Relaxed structures from a DFT study of these cases:
- interstitial P in Ta2N (P-31m); P takes a site of N and pushes that atom out
- a neutral N vacancy in Ta2N (P-31m); the lowest of the inequivalent N sites
- P trapped at a vacancy of N in Ta2N (P-31m); the lowest of the inequivalent N sites
- a neutral Ta vacancy in Ta2N (P-31m)
- P trapped at a vacancy of Ta in Ta2N (P-31m)
- P migration by the interstitial mechanism in Ta2N (P-31m); at rest P takes a site of N and pushes that atom out

They can include metastable forms, forms that only their symmetry keeps from distorting, and reference structures, such as a clean host or a free molecule. Many lattices were held, and may come from another functional. Learned potentials proposed many of the starting structures, and made any amorphous part.

A supercell (36 N, 1 P and 72 Ta atoms), relaxed in r2SCAN:
109
Lattice="-5.2978 9.176 4.9367 5.2978 9.176 -4.9367 -10.5956 0 -4.9367" pbc="T T T"
Ta -6.384 10.62 -8.823
Ta -6.191 7.622 -8.671
Ta -3.542 9.129 -8.672
N -7.953 7.638 -7.396
N -2.616 10.669 -7.408
Ta -7.054 6.125 -6.165
Ta -4.418 7.652 -6.15
Ta -1.733 9.153 -6.17
Ta -7.074 9.158 -6.132
Ta -4.302 10.689 -6.11
Ta -7.131 12.144 -6.113
N -7.924 4.599 -4.972
N -2.657 4.595 -4.925
N -5.306 9.203 -4.918
N 0.001 9.173 -4.935
N -5.298 12.233 -4.898
N -2.67 13.741 -4.919
N -7.917 13.755 -4.919
Ta -8.652 2.922 -3.888
Ta -11.45 4.806 -3.887
Ta -6.123 1.494 -3.675
Ta -3.53 3.057 -3.715
Ta -6.154 4.59 -3.734
Ta -0.883 4.587 -3.722
Ta -8.785 6.131 -3.736
Ta -3.537 6.121 -3.718
Ta 1.765 6.115 -3.715
Ta -0.89 7.646 -3.729
Ta -11.478 7.712 -3.676
Ta -6.176 7.66 -3.707
Ta 1.708 9.143 -3.676
Ta -8.813 9.183 -3.727
Ta -3.522 9.176 -3.716
Ta -11.475 10.71 -3.73
Ta -6.176 10.717 -3.651
Ta -0.899 10.715 -3.727
Ta -8.833 12.224 -3.717
Ta -3.546 12.232 -3.651
Ta 1.732 12.265 -3.736
Ta -11.471 13.765 -3.718
Ta -6.172 13.752 -3.651
Ta -0.898 13.76 -3.708
Ta -8.819 15.28 -3.708
Ta -3.538 15.3 -3.716
Ta -6.182 16.803 -3.727
P -10.593 3.057 -2.653
N -5.288 3.056 -2.458
N -5.31 6.122 -2.47
N 0 6.121 -2.48
N -10.582 6.162 -2.473
N -13.247 7.655 -2.459
N -7.94 7.653 -2.465
N -2.659 7.662 -2.477
N 2.603 10.693 -2.472
N -10.576 12.235 -2.478
N -0.01 12.236 -2.465
N -10.584 15.3 -2.47
N 0.002 15.278 -2.47
N -7.944 16.812 -2.464
N -2.657 16.804 -2.478
N -7.948 10.693 -2.448
N -2.638 10.709 -2.448
N -5.307 15.3 -2.448
N -5.298 12.233 -2.336
Ta -1.79 6.124 -1.271
Ta -12.343 12.251 -1.271
Ta -4.388 1.525 -1.196
Ta -7.044 3.057 -1.195
Ta -1.774 3.067 -1.247
Ta -4.427 4.591 -1.228
Ta 0.896 4.589 -1.247
Ta -9.757 4.692 -1.174
Ta -12.371 6.134 -1.196
Ta -7.069 6.11 -1.214
Ta -4.423 7.645 -1.213
Ta 0.867 7.625 -1.197
Ta -9.71 7.684 -1.233
Ta -12.371 9.2 -1.196
Ta -7.072 9.161 -1.194
Ta -1.778 9.167 -1.209
Ta -9.714 10.719 -1.209
Ta -4.4 10.691 -1.173
Ta 0.849 10.687 -1.233
Ta -7.082 12.227 -1.172
Ta -1.749 12.233 -1.195
Ta -9.708 13.77 -1.213
Ta -4.411 13.782 -1.172
Ta 0.891 13.762 -1.214
Ta -7.072 15.307 -1.194
Ta -1.761 15.285 -1.213
Ta -4.402 16.815 -1.209
N -2.67 4.6 -0.035
N -10.594 9.177 0.002
N -5.301 9.163 0.012
N -0.002 9.176 0.002
N -2.637 13.766 0.012
Ta -3.547 6.137 1.203
Ta -6.182 7.638 1.219
Ta -8.826 9.169 1.208
Ta -3.533 9.177 1.222
Ta -6.18 10.704 1.215
Ta -3.531 12.234 1.214
N -7.95 10.702 2.457
N -2.644 10.702 2.457
N -5.297 12.234 2.457
Ta -4.412 7.633 3.709
Ta -7.058 9.15 3.666
Ta -4.419 10.693 3.69
N -5.298 9.151 4.902

A supercell (36 N, 1 P and 72 Ta atoms), relaxed in r2SCAN:
109
Lattice="-5.2978 9.176 4.9367 5.2978 9.176 -4.9367 -10.5956 0 -4.9367" pbc="T T T"
Ta -6.205 7.65 -8.667
Ta -3.521 9.179 -8.682
Ta -6.194 10.689 -8.712
N -5.329 6.126 -7.372
N -7.947 7.652 -7.4
N -2.63 7.681 -7.373
Ta -6.97 12.117 -6.276
Ta -7.07 6.127 -6.152
Ta -4.385 10.707 -6.206
Ta -4.421 7.674 -6.145
Ta -7.079 9.168 -6.138
Ta -1.763 9.182 -6.147
N -7.936 4.593 -4.952
N -2.658 4.593 -4.928
N -10.593 9.175 -4.936
N -5.294 9.218 -4.936
N 0.003 9.173 -4.937
N -5.261 12.212 -4.936
N -2.685 13.737 -4.938
P -7.926 13.751 -4.937
Ta -8.799 3.04 -3.777
Ta -11.474 4.607 -3.771
Ta 1.745 12.232 -3.752
Ta -6.167 1.529 -3.712
Ta -3.536 3.061 -3.711
Ta -6.171 4.589 -3.73
Ta -0.886 4.588 -3.714
Ta -8.805 6.129 -3.746
Ta -3.536 6.123 -3.715
Ta 1.762 6.114 -3.701
Ta -0.882 7.641 -3.725
Ta -11.471 7.653 -3.729
Ta -6.167 7.657 -3.712
Ta -8.817 9.15 -3.724
Ta -3.515 9.168 -3.722
Ta 1.761 9.163 -3.724
Ta -11.5 10.693 -3.726
Ta -6.156 10.7 -3.661
Ta -0.888 10.697 -3.727
Ta -3.519 12.207 -3.667
Ta -11.49 13.763 -3.707
Ta -0.91 13.753 -3.729
Ta -3.534 15.308 -3.735
Ta -6.177 16.832 -3.715
Ta -8.896 12.107 -3.646
Ta -6.034 13.739 -3.597
Ta -8.888 15.404 -3.641
N -10.552 3.054 -2.61
N -7.936 1.519 -2.486
N -2.653 1.534 -2.471
N -5.297 3.061 -2.468
N -0.007 3.062 -2.469
N -10.54 6.117 -2.509
N -5.302 6.119 -2.468
N -0.007 6.117 -2.466
N -7.938 7.641 -2.469
N -2.652 7.643 -2.469
N -2.636 10.699 -2.451
N 2.622 10.676 -2.512
N -0.021 12.199 -2.501
N -7.92 10.656 -2.428
N -10.63 12.233 -2.438
N -5.288 15.33 -2.425
N -5.274 12.197 -2.327
Ta -9.697 4.567 -1.276
Ta -12.286 6.237 -1.292
Ta 0.757 13.758 -1.296
Ta -4.41 1.53 -1.212
Ta -7.05 3.046 -1.215
Ta -1.769 3.06 -1.223
Ta -4.423 4.587 -1.222
Ta 0.877 4.589 -1.219
Ta -7.067 6.099 -1.225
Ta -1.771 6.117 -1.226
Ta -9.686 7.647 -1.213
Ta -4.412 7.636 -1.207
Ta 0.872 7.646 -1.22
Ta -7.062 9.147 -1.191
Ta -12.362 9.199 -1.211
Ta -1.76 9.162 -1.224
Ta -9.715 10.694 -1.209
Ta -4.384 10.686 -1.16
Ta 0.875 10.694 -1.223
Ta -12.367 12.233 -1.223
Ta -7.079 12.22 -1.166
Ta -1.764 12.222 -1.192
Ta -9.72 13.767 -1.2
Ta -4.408 13.782 -1.162
Ta -7.073 15.311 -1.185
Ta -1.782 15.311 -1.207
Ta -4.407 16.831 -1.213
N -2.659 4.591 -0.009
N -10.595 9.173 0
N -5.298 9.163 0.015
N -2.639 13.768 0.016
Ta -3.539 6.121 1.199
Ta -6.194 7.646 1.215
Ta -8.835 9.184 1.22
Ta -3.534 9.18 1.222
Ta -6.186 10.709 1.218
Ta -3.539 12.24 1.229
N -5.322 6.138 2.434
N -2.666 7.676 2.437
N -7.953 7.642 2.463
N -2.651 10.706 2.468
Ta -4.421 7.656 3.706
Ta -7.065 9.179 3.7
Ta -4.424 10.707 3.707
N -5.298 9.163 4.921

A supercell (36 N, 1 P and 72 Ta atoms), relaxed in r2SCAN:
109
Lattice="-5.2978 9.176 4.9367 5.2978 9.176 -4.9367 -10.5956 0 -4.9367" pbc="T T T"
Ta -6.328 10.652 -8.754
Ta -6.185 7.635 -8.66
Ta -3.542 9.15 -8.664
N -5.309 6.12 -7.4
P -5.278 12.211 -7.382
Ta -1.713 9.154 -6.2
Ta -7.059 6.139 -6.15
Ta -4.407 7.633 -6.142
Ta -7.06 9.159 -6.148
Ta -7.2 12.139 -6.053
Ta -4.252 10.638 -6.037
N -0.002 9.183 -4.952
N -7.979 4.628 -4.95
N -10.573 6.152 -4.947
N -5.3 9.159 -4.914
N -7.97 13.765 -4.904
N -2.624 13.767 -4.903
Ta -8.71 2.96 -3.835
Ta -0.884 4.567 -3.77
Ta 1.779 6.124 -3.766
Ta -0.917 7.65 -3.773
Ta -6.135 1.513 -3.683
Ta -3.529 3.056 -3.727
Ta -6.18 4.602 -3.724
Ta -11.522 4.726 -3.718
Ta -8.831 6.129 -3.66
Ta -3.549 6.106 -3.736
Ta -6.181 7.636 -3.712
Ta -11.475 7.671 -3.657
Ta -8.801 9.184 -3.743
Ta -3.539 9.162 -3.681
Ta 1.721 9.169 -3.718
Ta -11.473 10.7 -3.724
Ta -6.173 10.694 -3.7
Ta -0.907 10.714 -3.744
Ta -8.842 12.233 -3.687
Ta -3.522 12.242 -3.685
Ta 1.744 12.257 -3.725
Ta -11.479 13.765 -3.727
Ta -6.191 13.76 -3.698
Ta -0.875 13.773 -3.701
Ta -8.84 15.291 -3.699
Ta -3.519 15.298 -3.687
Ta -6.173 16.807 -3.726
N -0.007 6.118 -2.596
N -7.91 1.521 -2.471
N -2.642 1.538 -2.471
N -5.284 3.075 -2.464
N -5.299 6.118 -2.464
N -2.655 7.633 -2.475
N -7.934 7.652 -2.454
N 2.646 7.651 -2.485
N -7.952 10.696 -2.463
N -2.646 10.698 -2.459
N 2.608 10.686 -2.473
N -10.608 12.231 -2.468
N -5.3 12.23 -2.46
N -0.01 12.227 -2.467
N -5.298 15.292 -2.462
N -7.943 16.812 -2.471
N -10.611 6.164 -2.35
N -13.242 7.672 -2.449
Ta 0.87 4.605 -1.28
Ta -1.748 6.131 -1.277
Ta 0.878 7.634 -1.275
Ta -4.39 1.539 -1.211
Ta -7.036 3.078 -1.197
Ta -1.756 3.061 -1.223
Ta -4.398 4.6 -1.226
Ta -12.407 6.141 -1.158
Ta -7.034 6.129 -1.188
Ta -4.414 7.646 -1.213
Ta -9.7 7.715 -1.198
Ta -12.38 9.214 -1.182
Ta -7.064 9.183 -1.211
Ta -1.787 9.168 -1.202
Ta -9.717 10.725 -1.202
Ta -4.422 10.702 -1.212
Ta 0.836 10.665 -1.246
Ta -7.068 12.232 -1.225
Ta -1.768 12.223 -1.217
Ta -12.372 12.264 -1.247
Ta -9.718 13.767 -1.221
Ta -4.415 13.76 -1.218
Ta 0.86 13.765 -1.2
Ta -7.062 15.288 -1.22
Ta -1.764 15.284 -1.228
Ta -4.403 16.816 -1.215
Ta -9.735 4.726 -1.073
N -2.639 4.616 -0.023
N -0.003 9.134 -0.001
N -10.593 9.193 0.018
N -5.295 9.177 0.004
N -7.958 13.758 -0.014
N -2.642 13.758 -0.012
Ta -3.547 6.149 1.207
Ta -6.172 7.659 1.219
Ta -8.814 9.177 1.22
Ta -3.521 9.184 1.216
Ta -6.175 10.706 1.218
Ta -3.521 12.226 1.198
N -5.289 6.119 2.472
N -7.94 7.652 2.47
N -2.646 10.71 2.463
N -5.288 12.238 2.45
Ta -4.42 7.648 3.712
Ta -7.056 9.167 3.697
Ta -4.414 10.707 3.703
N -5.294 9.165 4.92

A supercell (35 N, 1 P and 72 Ta atoms), relaxed in r2SCAN:
108
Lattice="-5.2978 9.176 4.9367 5.2978 9.176 -4.9367 -10.5956 0 -4.9367" pbc="T T T"
N -5.312 9.185 -9.857
Ta -6.19 7.656 -8.629
Ta -3.542 9.175 -8.64
Ta -6.186 10.704 -8.65
N -5.299 6.119 -7.399
N -2.649 7.646 -7.401
N -2.648 10.705 -7.399
N -5.289 12.22 -7.409
Ta -4.412 7.648 -6.151
Ta -7.057 9.178 -6.152
Ta -1.767 9.172 -6.151
Ta -7.064 6.133 -6.143
Ta -4.407 10.701 -6.149
Ta -7.055 12.214 -6.146
N -7.942 4.591 -4.936
N -2.649 4.59 -4.936
N -5.296 9.174 -4.936
N -0.003 9.174 -4.936
N -7.948 13.747 -4.92
N -2.65 13.758 -4.937
Ta -11.351 7.549 -3.818
Ta -6.168 1.532 -3.693
Ta -8.822 3.036 -3.736
Ta -3.527 3.063 -3.721
Ta -11.487 4.559 -3.727
Ta -6.167 4.58 -3.73
Ta -0.883 4.597 -3.723
Ta -8.78 6.086 -3.688
Ta -3.53 6.119 -3.722
Ta 1.765 6.133 -3.73
Ta -6.174 7.641 -3.723
Ta -0.886 7.648 -3.722
Ta -8.808 9.178 -3.727
Ta -3.532 9.172 -3.722
Ta 1.758 9.178 -3.721
Ta -11.45 10.712 -3.727
Ta -6.18 10.697 -3.72
Ta -0.892 10.701 -3.723
Ta -8.827 12.23 -3.713
Ta -3.546 12.226 -3.73
Ta 1.756 12.214 -3.727
Ta -0.936 13.735 -3.688
Ta -11.464 13.782 -3.736
Ta -6.185 13.751 -3.692
Ta -8.825 15.285 -3.703
Ta -3.556 15.297 -3.736
Ta -6.178 16.831 -3.704
N -2.649 1.528 -2.468
N -5.296 3.056 -2.468
N -0.008 3.074 -2.464
N -10.557 6.094 -2.468
N -5.297 6.115 -2.474
N 0 6.119 -2.474
N -7.931 7.645 -2.464
N -2.649 7.646 -2.472
N 2.648 7.649 -2.468
N -7.948 10.704 -2.468
N -2.651 10.705 -2.474
N 2.648 10.706 -2.468
N -10.588 12.249 -2.472
N -5.301 12.233 -2.468
N -0.01 12.22 -2.464
N -5.3 15.291 -2.462
N -0.04 15.27 -2.468
N -2.666 16.822 -2.472
Ta -4.416 1.521 -1.216
Ta -7.05 3.05 -1.206
Ta -1.769 3.054 -1.223
Ta -9.661 4.559 -1.248
Ta -4.411 4.574 -1.244
Ta 0.868 4.606 -1.2
Ta -7.041 6.12 -1.2
Ta -1.772 6.109 -1.233
Ta -9.693 7.667 -1.209
Ta -4.419 7.655 -1.232
Ta 0.891 7.656 -1.244
Ta -7.066 9.18 -1.223
Ta -1.757 9.175 -1.233
Ta -9.7 10.723 -1.209
Ta -4.428 10.708 -1.244
Ta 0.888 10.704 -1.223
Ta -7.07 12.239 -1.215
Ta -1.775 12.212 -1.2
Ta -12.364 12.293 -1.248
Ta 0.891 13.736 -1.209
Ta -9.714 13.773 -1.213
Ta -4.43 13.756 -1.206
Ta -7.067 15.295 -1.214
Ta -1.818 15.262 -1.248
Ta -4.423 16.817 -1.213
Ta -12.212 6.053 -1.118
Ta -12.383 9.335 -1.118
N -2.648 4.571 -0.016
N -10.582 9.183 0.016
N -5.313 9.183 -0.016
N 0.013 9.184 -0.016
N -2.655 13.766 0
Ta -3.682 6.053 1.118
Ta -3.512 9.336 1.118
Ta -6.201 7.668 1.21
Ta -8.828 9.181 1.223
Ta -6.194 10.723 1.21
Ta -3.531 12.293 1.249
P -2.65 7.645 2.468
N -2.649 10.75 2.469
Ta -7.086 9.178 3.728
Ta -4.444 10.712 3.728
Ta -4.545 7.548 3.819

A supercell (36 N, 1 P and 71 Ta atoms), relaxed in r2SCAN:
108
Lattice="-5.2978 9.176 4.9367 5.2978 9.176 -4.9367 -10.5956 0 -4.9367" pbc="T T T"
Ta -6.143 7.662 -8.697
Ta -3.56 9.147 -8.705
Ta -6.218 10.772 -8.618
N -5.299 6.111 -7.392
N -2.642 7.646 -7.393
Ta -7.063 6.123 -6.157
Ta -7.059 9.18 -6.159
Ta -1.77 9.18 -6.159
Ta -4.419 10.703 -6.16
Ta -4.406 7.633 -6.138
Ta -7.075 12.256 -6.141
P -9.462 16.347 -5.442
N -7.948 4.591 -4.945
N -2.644 4.582 -4.92
N -5.299 9.179 -4.939
N -0.001 9.179 -4.946
N -7.939 13.756 -4.935
Ta -11.421 7.64 -3.768
Ta -0.905 13.71 -3.77
Ta -6.188 1.516 -3.729
Ta -3.532 3.046 -3.719
Ta -8.837 3.062 -3.724
Ta -11.482 4.611 -3.724
Ta -6.185 4.587 -3.727
Ta -0.87 4.583 -3.719
Ta -8.82 6.119 -3.716
Ta -3.53 6.116 -3.716
Ta 1.782 6.118 -3.73
Ta -6.181 7.651 -3.722
Ta -0.88 7.651 -3.727
Ta -8.815 9.178 -3.728
Ta -3.534 9.18 -3.722
Ta 1.767 9.185 -3.724
Ta -11.489 10.697 -3.715
Ta -6.183 10.71 -3.719
Ta -0.889 10.697 -3.717
Ta -8.85 12.209 -3.733
Ta -3.54 12.223 -3.728
Ta 1.75 12.25 -3.725
Ta -11.486 13.759 -3.705
Ta -6.146 13.769 -3.732
Ta -3.517 15.299 -3.714
Ta -6.17 16.827 -3.705
Ta -8.734 15.13 -3.523
N -7.967 1.507 -2.497
N -2.646 1.529 -2.466
N -10.601 3.087 -2.45
N -5.303 3.06 -2.476
N 0.001 3.057 -2.466
N -10.594 6.121 -2.463
N -5.303 6.116 -2.478
N 0.002 6.123 -2.476
N -7.944 7.653 -2.465
N -2.644 7.652 -2.478
N 2.677 7.654 -2.494
N -7.948 10.706 -2.46
N -2.654 10.708 -2.465
N -10.597 12.223 -2.457
N -5.296 12.237 -2.459
N -0.003 12.234 -2.465
N -5.285 15.29 -2.457
N 2.628 10.725 -2.45
Ta -4.421 1.535 -1.221
Ta -7.083 3.05 -1.245
Ta -1.773 3.073 -1.222
Ta -9.726 4.601 -1.214
Ta -4.429 4.593 -1.209
Ta 0.883 4.597 -1.221
Ta -7.067 6.117 -1.222
Ta -1.762 6.133 -1.209
Ta -12.418 6.164 -1.242
Ta -4.413 7.646 -1.233
Ta -9.714 7.653 -1.217
Ta 0.9 7.66 -1.244
Ta -12.4 9.134 -1.238
Ta -7.067 9.179 -1.211
Ta -1.763 9.18 -1.221
Ta -9.728 10.687 -1.22
Ta -4.415 10.711 -1.211
Ta 0.879 10.724 -1.214
Ta -12.371 12.222 -1.22
Ta -7.065 12.238 -1.218
Ta -1.769 12.241 -1.217
Ta -9.725 13.736 -1.182
Ta -4.388 13.77 -1.22
Ta 0.875 13.833 -1.243
Ta -7.032 15.291 -1.183
Ta -1.699 15.309 -1.235
Ta -4.396 16.825 -1.22
N -7.963 4.577 -0.022
N -2.66 4.609 -0.002
N -10.602 9.169 0.002
N -5.293 9.169 -0.011
N 0.018 9.186 -0.021
N -2.637 13.768 0.002
N -0.087 0.151 0.081
Ta -6.165 7.599 1.189
Ta -3.498 9.139 1.191
Ta -8.823 9.172 1.228
Ta -6.168 10.684 1.229
Ta -3.53 12.228 1.227
Ta -3.534 6.123 1.258
N -5.366 6.043 2.331
N -2.553 7.672 2.339
N -7.913 7.66 2.475
N -2.675 10.685 2.474
Ta -7.056 9.194 3.744
Ta -4.433 10.708 3.744

A supercell (36 N, 1 P and 71 Ta atoms), relaxed in r2SCAN:
108
Lattice="-5.2978 9.176 4.9367 5.2978 9.176 -4.9367 -10.5956 0 -4.9367" pbc="T T T"
N -5.359 9.271 -9.792
Ta -6.17 7.642 -8.705
Ta -3.625 9.217 -8.554
Ta -6.211 10.763 -8.629
N -5.306 6.115 -7.385
N -7.905 7.65 -7.436
N -7.956 10.723 -7.392
N -2.652 10.726 -7.382
N -2.639 7.649 -7.322
Ta -7.061 6.116 -6.159
Ta -7.056 9.182 -6.157
Ta -4.428 7.64 -6.123
Ta -1.771 9.193 -6.117
Ta -4.43 10.726 -6.125
Ta -7.069 12.251 -6.145
P -8.723 16.696 -5.313
N -7.94 4.585 -4.95
N -7.954 13.768 -4.954
N -2.646 4.572 -4.916
N -5.303 9.184 -4.923
N 0.004 9.186 -4.927
N -2.654 13.767 -4.935
Ta -11.394 7.622 -3.819
Ta -6.204 1.519 -3.736
Ta -3.537 3.037 -3.716
Ta -8.832 3.068 -3.716
Ta -11.47 4.586 -3.747
Ta -6.18 4.585 -3.724
Ta -0.875 4.571 -3.709
Ta -8.797 6.112 -3.717
Ta -3.53 6.112 -3.716
Ta 1.77 6.106 -3.732
Ta -6.179 7.65 -3.713
Ta -0.875 7.654 -3.715
Ta -8.806 9.177 -3.735
Ta -3.529 9.183 -3.715
Ta 1.774 9.182 -3.721
Ta -11.478 10.707 -3.729
Ta -6.184 10.711 -3.708
Ta -0.877 10.716 -3.706
Ta -8.844 12.205 -3.732
Ta -3.537 12.238 -3.716
Ta 1.753 12.251 -3.721
Ta -0.895 13.738 -3.736
Ta -11.47 13.767 -3.721
Ta -6.168 13.771 -3.733
Ta -3.54 15.307 -3.715
Ta -6.259 16.819 -3.725
Ta -8.766 15.148 -3.538
N -10.597 3.081 -2.451
N -5.305 3.05 -2.476
N -10.558 6.109 -2.503
N -5.3 6.112 -2.473
N 0.001 6.114 -2.475
N -2.644 7.648 -2.477
N -7.944 7.652 -2.462
N -7.952 10.704 -2.456
N -2.65 10.715 -2.464
N -10.599 12.223 -2.461
N -5.304 12.24 -2.463
N -5.308 15.307 -2.469
N 0.008 12.253 -2.447
Ta -12.346 6.091 -1.319
Ta 0.911 7.659 -1.263
Ta -12.361 9.107 -1.301
Ta -4.414 1.529 -1.217
Ta -7.067 3.062 -1.221
Ta -1.772 3.054 -1.223
Ta -9.701 4.592 -1.22
Ta -4.427 4.588 -1.208
Ta 0.884 4.587 -1.218
Ta -7.058 6.12 -1.209
Ta -1.762 6.125 -1.215
Ta -9.711 7.642 -1.216
Ta -4.413 7.645 -1.236
Ta -7.067 9.175 -1.209
Ta -1.755 9.179 -1.232
Ta -9.729 10.685 -1.217
Ta -4.416 10.709 -1.217
Ta 0.889 10.725 -1.219
Ta -12.367 12.211 -1.216
Ta -7.063 12.232 -1.21
Ta -1.77 12.238 -1.212
Ta -9.715 13.731 -1.188
Ta -4.405 13.771 -1.226
Ta 0.853 13.846 -1.237
Ta -7.043 15.29 -1.174
Ta -1.752 15.303 -1.238
Ta -4.411 16.826 -1.215
N -2.656 4.597 -0.009
N -10.625 9.157 0.002
N -5.293 9.165 -0.013
N 0.033 9.19 -0.036
N -2.648 13.764 0
Ta -6.159 7.602 1.211
Ta -3.482 9.145 1.153
Ta -8.846 9.163 1.225
Ta -6.169 10.672 1.231
Ta -3.532 12.225 1.224
Ta -3.535 6.113 1.258
N -2.513 7.648 2.223
N -5.33 6.111 2.441
N -7.934 7.66 2.47
N -7.947 10.688 2.468
N -2.67 10.683 2.463
N -5.289 12.214 2.481
Ta -7.036 9.171 3.746
Ta -4.421 10.69 3.744

A supercell (36 N, 1 P and 71 Ta atoms), relaxed in r2SCAN:
108
Lattice="-5.2978 9.176 4.9367 5.2978 9.176 -4.9367 -10.5956 0 -4.9367" pbc="T T T"
Ta -6.137 7.64 -8.683
Ta -3.546 9.167 -8.694
Ta -6.192 10.712 -8.645
N -2.656 7.633 -7.394
N -7.928 7.664 -7.406
N -2.669 10.682 -7.429
N -5.314 12.227 -7.408
N -5.315 6.129 -7.299
Ta -1.769 9.168 -6.167
Ta -4.42 10.695 -6.16
Ta -7.088 12.24 -6.152
Ta -7.08 6.139 -6.123
Ta -4.404 7.652 -6.115
Ta -7.077 9.185 -6.141
N -8.006 13.798 -4.952
N -10.556 15.283 -4.952
N -7.958 4.602 -4.917
N -2.635 4.582 -4.923
N -5.302 9.185 -4.926
N -0.001 9.169 -4.946
Ta -0.912 13.684 -3.805
Ta -6.167 1.536 -3.711
Ta -8.842 3.047 -3.728
Ta -3.517 3.053 -3.708
Ta -11.502 4.599 -3.721
Ta -6.179 4.591 -3.719
Ta -0.868 4.585 -3.716
Ta -8.841 6.123 -3.708
Ta -3.529 6.121 -3.724
Ta 1.775 6.137 -3.726
Ta -11.531 7.626 -3.671
Ta -0.877 7.647 -3.73
Ta -6.188 7.655 -3.714
Ta -8.85 9.176 -3.718
Ta -3.53 9.178 -3.717
Ta 1.776 9.169 -3.718
Ta -11.472 10.717 -3.712
Ta -6.193 10.711 -3.719
Ta -0.889 10.684 -3.715
Ta -8.845 12.237 -3.737
Ta -3.552 12.222 -3.736
Ta 1.771 12.21 -3.748
Ta -11.465 13.783 -3.676
Ta -6.206 13.763 -3.702
Ta -3.555 15.289 -3.741
Ta -6.191 16.821 -3.707
Ta -8.868 15.269 -3.642
N -5.297 3.058 -2.471
N -10.585 6.119 -2.468
N -5.3 6.116 -2.478
N 0.007 6.121 -2.471
N -2.645 7.647 -2.478
N -7.949 7.653 -2.472
N -7.949 10.712 -2.478
N -2.648 10.707 -2.466
N 2.64 10.708 -2.463
N -13.248 10.754 -2.452
N -10.597 12.243 -2.454
N -5.3 12.245 -2.468
N 0.003 12.219 -2.489
N -5.295 15.289 -2.466
N -2.643 16.803 -2.469
Ta -7.078 3.043 -1.253
Ta 0.845 13.81 -1.306
Ta -1.682 15.29 -1.263
Ta -4.409 1.515 -1.217
Ta -1.751 3.039 -1.225
Ta -9.701 4.563 -1.242
Ta -4.42 4.577 -1.233
Ta 0.876 4.594 -1.206
Ta -7.066 6.118 -1.222
Ta -1.764 6.112 -1.235
Ta -4.418 7.645 -1.24
Ta 0.868 7.649 -1.207
Ta -9.698 7.664 -1.203
Ta -7.065 9.181 -1.226
Ta -1.764 9.166 -1.213
Ta -12.301 9.296 -1.184
Ta -9.696 10.722 -1.217
Ta -4.414 10.71 -1.231
Ta 0.88 10.708 -1.217
Ta -7.058 12.229 -1.212
Ta -1.76 12.226 -1.206
Ta -12.361 12.27 -1.199
Ta -9.701 13.753 -1.184
Ta -4.395 13.768 -1.212
Ta -7.047 15.282 -1.203
Ta -4.402 16.81 -1.22
Ta -12.235 6.106 -1.129
N -7.972 4.567 -0.03
N -2.642 4.568 -0.036
N -10.562 9.184 0.036
N -5.302 9.168 -0.023
N -0.019 9.169 0.016
N -2.615 13.791 0.003
N 0.003 18.343 -0.004
Ta -3.609 6.085 1.139
Ta -3.493 9.291 1.139
Ta -6.185 7.61 1.171
Ta -8.813 9.171 1.233
Ta -6.165 10.69 1.224
Ta -3.512 12.285 1.24
N -5.389 6.022 2.279
N -7.931 10.687 2.476
N -5.282 12.23 2.47
P -3.13 7.668 2.829
Ta -7.036 9.155 3.731
Ta -4.422 10.674 3.739
